[r2SCAN meta-GGA] ZrTi2C3 (P-3m1): ΔEf = -0.93 eV/atom
[r2SCAN meta-GGA] Sr6Y2Al4O15 (C2): ΔEf = -3.35 eV/atom
[r2SCAN+rVV10] CuCd2GaTe4 (I-4): ΔEf = -0.41 eV/atom
[r2SCAN meta-GGA] YRh4Ga3 (R-3m): ΔEf = -0.80 eV/atom
[r2SCAN meta-GGA] Zr5C4O (R-3m): ΔEf = -1.39 eV/atom
[r2SCAN+rVV10] BaCaBi (I4/mmm): ΔEf = -1.05 eV/atom
[r2SCAN+rVV10] RbLiSnO2 (C2/m): ΔEf = -1.65 eV/atom
[r2SCAN meta-GGA] NdTh2N3 (Fddd): ΔEf = -1.72 eV/atom
[r2SCAN meta-GGA] Sr5Bi3O (I4/mcm): ΔEf = -1.55 eV/atom
[r2SCAN+rVV10] Y2Sc2Tl2O (I4/mmm): ΔEf = -1.36 eV/atom
[r2SCAN meta-GGA] Ca7Rh20B14 (Fmmm): ΔEf = -0.69 eV/atom
[r2SCAN+rVV10] Zr3InN (Pm-3m): ΔEf = -1.00 eV/atom
[r2SCAN meta-GGA] BaPtSi2 (Pmmn): ΔEf = -0.80 eV/atom
[r2SCAN+U] Li2Mn3F8 (P-1): ΔEf = -3.00 eV/atom
[r2SCAN+rVV10] HfRhCu2 (I4/mmm): ΔEf = -0.48 eV/atom
[r2SCAN meta-GGA] SnNb2O6 (C2/c): ΔEf = -2.59 eV/atom
[r2SCAN meta-GGA] ScNiSn (P-62m): ΔEf = -0.65 eV/atom
[r2SCAN+rVV10] Tl2Cu2GeSe4 (Fmm2): ΔEf = -0.34 eV/atom
[r2SCAN meta-GGA] NaWO2(AsO4) (Pna2_1): ΔEf = -1.87 eV/atom
[r2SCAN+rVV10] Ca2Zr2O5Cl2 (I4/mmm): ΔEf = -3.45 eV/atom
[r2SCAN meta-GGA] CsBSe3 (P21/c): ΔEf = -0.70 eV/atom
[r2SCAN+rVV10] Zr3PbC (Cmcm): ΔEf = -0.70 eV/atom
[r2SCAN meta-GGA] ZrNi3Si2 (C2/m): ΔEf = -0.77 eV/atom
[HSE06 hybrid DFT] AgZn2O(BO3) (P2_1/c): ΔEf = -1.54 eV/atom